Calculated properties

Compound  Case  Functional  Bader partial charge q on one germanium atom lying 2.0 Å from the defect center [e]  Bader partial charge q on one germanium atom lying 2.2 Å from the defect center [e]  Bader partial charge q on one germanium atom lying 2.3 Å from the defect center [e]  Bader partial charge q on one germanium atom lying 3.0 Å from the defect center [e]  Bader partial charge q on one germanium atom lying 3.6 Å from the defect center [e]  Bader partial charge q on one germanium atom lying 3.7 Å from the defect center [e]
Ge (germanium)  N–F defect pair (N$_\text{Ge}$–F$_\text{i}$), at the experimental lattice parameters, charge state 0  DFT (r2SCAN)  0.57  0.52  0.51  0.52  0.01  0.01